First-principles data

crystal  symmetry  system  theory  remark  result
NbWB$_{2}$  Pmc2$_{1}$  -  r2SCAN meta-GGA  -  interband part of Im ε(ω) at a photon energy of 0.5 eV 81; interband part of Im ε(ω) at a photon energy of 0.75 eV 66; interband part of Im ε(ω) at a photon energy of 1 eV 36; interband part of Im ε(ω) at a photon energy of 1.25 eV 27; interband part of Im ε(ω) at a photon energy of 1.5 eV 23; interband part of Im ε(ω) at a photon energy of 2 eV 16
La$_{8}$Fe$_{2}$Co  P$\bar{1}$  -  r2SCAN meta-GGA  -  closest La–Fe contact distance 2.31 angstrom; closest La–Co contact distance 2.45 angstrom
LaIrI  P$\bar{3}$m1  -  r2SCAN+rVV10  -  ΔE$_{f}$ -1.3 eV/atom
Pd$_{3}$PtAs$_{8}$  R$\bar{3}$  -  r2SCAN meta-GGA  -  ΔE$_{f}$ -0.4 eV/atom
IBrCl$_{2}$  P$\bar{1}$  -  r2SCAN+rVV10  -  hole mass 19° off [101] 1.1 m₀; hole mass 14° off [1$\bar{1}$$\bar{1}$] 2.9 m₀; hole effective mass m$_{h}$* at 26° from the b* axis 6.1 m₀
HfNiRhPd  Pmmm  -  r2SCAN meta-GGA  -  computed SOC-corrected band gap 0.00 eV
Li2CdNpF8  I-4  -  r2SCAN+U  -  number of electrons in occupied 4d states per Cd atom 10; occupied Cd 4d band center relative to the valence band maximum -6.17 eV; number of electrons in occupied 6d states per Np atom 1.2; occupied Np 6d band center relative to the valence band maximum -4.34 eV; number of electrons in occupied 5f states per Np atom 3.5; occupied Np 5f band center relative to the valence band maximum -0.75 eV
C$_{7}$H$_{6}$N$_{6}$O$_{2}$  P$\bar{1}$  -  r2SCAN+rVV10  -  K$_{0}$ 18 GPa
La2MgPt2Al3  Cm  -  r2SCAN meta-GGA  -  cell volume per atom 22 Å3/atom
Rb$_{2}$KLaBr$_{6}$  P2$_{1}$/c  -  r2SCAN+rVV10  -  mean atoms-in-molecules (AIM) charge on Rb 0.86 e; mean atoms-in-molecules (AIM) charge on K 0.84 e; mean atoms-in-molecules (AIM) charge on La 2.02 e; mean atoms-in-molecules (AIM) charge on Br -0.76 e
Tl$_{2}$AcNp$_{3}$O$_{12}$  C2/m  237Np Mössbauer spectrum  r2SCAN meta-GGA  -  ⟨δ⟩ relative to NpAl$_{2}$ -66 mm/s
GdNiSn  Pnma  -  r2SCAN meta-GGA  metallic, and in good metals electrons carry most of the heat  K/G 2.13; compressional wave velocity 4.09 km s⁻¹; transverse sound velocity 2.20 km s⁻¹; Debye-averaged speed of sound 2.46 km s⁻¹; T$_{Debye}$ 267 K; minimum lattice thermal conductivity 0.63 W/m·K
Sr$_{3}$Sn$_{4}$  Immm  -  r2SCAN meta-GGA  -  optical dielectric constant (real part, 633 nm) 10; ε″(633 nm) 12
Ti2CAs  P63/mmc  -  r2SCAN meta-GGA  -  average interband dielectric loss factor ε″ over the 800–2500 nm band 25
C$_{5}$H$_{5}$CoN$_{5}$O$_{3}$  P$\bar{1}$  -  r2SCAN+rVV10 shifted to the HSE06 gap  -  computed absorption onset relative to the band gap 0.02 eV; optical absorption edge at 10 μm⁻¹ (direct transitions only) 2.99 eV; direct contribution to the absorption coefficient at 589 nm 0.00 per μm; photovoltaic efficiency limit of a 0.5 μm film from direct optical transitions 8.5 %
MoCuP$_{2}$  P6$_{3}$/mmc  -  r2SCAN meta-GGA  -  interband part of Im ε(ω) at a photon energy of 3 eV 18; interband part of Im ε(ω) at a photon energy of 5 eV 11
Cs$_{2}$Mn(CO$_{3}$)$_{2}$  R$\bar{3}$m  -  HSE06 hybrid DFT  -  computed smallest direct gap 5.58 eV
Ba$_{2}$MnTaO$_{6}$  I4/mmm  -  r2SCAN+U  -  mean atoms-in-molecules (AIM) charge on Ba 1.59 e; mean atoms-in-molecules (AIM) charge on Mn 1.85 e; mean atoms-in-molecules (AIM) charge on Ta 2.95 e; mean atoms-in-molecules (AIM) charge on O -1.33 e
KTlHgF$_{6}$  P312  -  r2SCAN meta-GGA  -  splitting of the top two valence bands 0.00 eV
RbLuFeS$_{3}$  P2$_{1}$/m  -  r2SCAN+rVV10  -  occupied Fe 3d band center relative to the valence band maximum -3.60 eV; number of electrons in occupied 3p states per S atom 4.9; occupied S 3p band center relative to the valence band maximum -3.37 eV
La$_{4}$RuIr  C2/c  -  r2SCAN meta-GGA  -  CIELAB lightness 75; a* 1; b* coordinate in CIELAB colour space 2; CIELAB chroma C* 2
Ca5Pt2Au  I4/mcm  -  r2SCAN meta-GGA  -  optical dielectric constant (real part, 633 nm) -6.7; ε″(633 nm) 14
Rb3UPu2Te6  C2/m  -  r2SCAN+rVV10  -  average volume of rubidium atoms by Bader partitioning 30.0 Å^3; average volume of uranium atoms by Bader partitioning 24.6 Å^3; average volume of plutonium atoms by Bader partitioning 23.9 Å^3; average volume of tellurium atoms by Bader partitioning 50.4 Å^3
ZrPdAl  Cmcm  -  r2SCAN meta-GGA  -  CIELAB lightness 76; a* 2; b* coordinate in CIELAB colour space 3; CIELAB chroma C* 4
K2HfTe3O12  R-3m  -  r2SCAN meta-GGA  -  number of electrons in occupied 3p states per K atom 6.0; occupied K 3p band center relative to the valence band maximum -11.66 eV; number of electrons in occupied 5d states per Hf atom 1.7; occupied Hf 5d band center relative to the valence band maximum -3.12 eV; number of electrons in occupied 5s states per Te atom 0.6; occupied Te 5s band center relative to the valence band maximum -9.71 eV
NaGeTaO$_{5}$  C2/c  -  r2SCAN meta-GGA  -  average volume of sodium atoms by Bader partitioning 8.8 Å^3; average volume of germanium atoms by Bader partitioning 7.8 Å^3; average volume of tantalum atoms by Bader partitioning 8.9 Å^3; average volume of oxygen atoms by Bader partitioning 15.4 Å^3
TiW8  I4/mmm  -  r2SCAN meta-GGA  -  elastic modulus c$_{11}$ 505 GPa; elastic modulus c$_{12}$ 189 GPa; elastic modulus c$_{13}$ 184 GPa; elastic modulus c$_{33}$ 519 GPa; elastic modulus c$_{44}$ 134 GPa; elastic modulus c$_{66}$ 134 GPa
ScNb$_{2}$  I4/mmm  -  r2SCAN meta-GGA  -  average volume of scandium atoms by Bader partitioning 12.8 Å^3; average volume of niobium atoms by Bader partitioning 23.8 Å^3
Cs2TlYCl6  P21/c  -  r2SCAN+rVV10  -  m*$_{DOS}$ (electrons) 1.3 m₀; conduction-band effective DOS at 300 K 3.9e+19 cm^-3; E$_{CB2}$ − E$_{CB1}$ 0.00 eV; hole effective mass 1.3 m₀; hole density-of-states effective mass 2.0 m₀; valence-band effective DOS at 300 K 7.3e+19 cm^-3
NiCuSn2  Pmma  -  r2SCAN meta-GGA  -  computed SOC-corrected band gap 0.00 eV
In3Ga9Sn2  Immm  -  r2SCAN meta-GGA  -  optical dielectric constant (real part, 633 nm) -43; ε″(633 nm) 30
BiCoPaO$_{5}$  C2/c  -  HSE06 hybrid DFT  -  largest sphere-integrated Co moment magnitude 2.49 μ_B